First-principles data

Crystal; Space group; Theory; Result
C₁₃H₁₄N₆O₃; P1̄; r2SCAN+rVV10; "electron density of states mass 11 m_e; effective density of conduction states at 300 K 8.8e+20 per cm³; distance to the next conduction band 0.01 eV; hole mass 16 m_e; hole density of states mass 12 m_e; effective density of valence states at 300 K 1.1e+21 per cm³"
CaRh₆SiAs₃; P6̄m2; r²SCAN; "elastic constant (C11) 311 GPa; elastic constant (C12) 125 GPa; elastic constant (C13) 149 GPa; elastic constant (C33) 267 GPa; elastic constant (C44) 73.2 GPa"
ScIrCuSi₂; I4̄m2; r²SCAN; "interband ε2 (0.5 eV) 64; interband ε2 (0.75 eV) 54; interband ε2 (1 eV) 38; interband ε2 (1.25 eV) 25; interband ε2 (1.5 eV) 20; interband ε2 (2 eV) 16"
K₂TeF₆; P4₂/mnm; r²SCAN; electron effective mass 6.00 electron masses